According to HSE, La at the Y position (La_Y) in yttrium lithium fluoride (No. 88) (1 in 4) has an a-axis lattice constant of 5.219 angstrom, a unit-cell edge length c of 10.96 angstrom, an average of the 8 shortest interatomic distances from the doping site of 2.407 angstrom and a per-atom volume change ΔV/V_0 of 3.715 %.